Q: What does HSE03 give for the YScFe2CGe2 (010) surface (Cm) (thickness t = 3.9 Å) (remark: doubtful: it includes the strain energy of another functional's geometry)?
A: The surface energy γ is 1.97 J/m².

Q: What does r2SCAN+rVV10 give for the (010) surface of Ba2MgAl2As4 (C2/m) (4.0 Å film)?
A: The ionisation energy is 3.73 eV.

Q: What does r2SCAN give for the In3Al2N4As (11-20) surface (R3m) (thickness t = 3.5 Å)?
A: The surface energy γ is 0.82 J/m².

Q: What does PBEsol give for a neutral Zn vacancy in CsKZn2As2 (P-3m1) (24-atom cell, from the pure elements) (remark: doubtful)?
A: The E_f is 1.73 eV.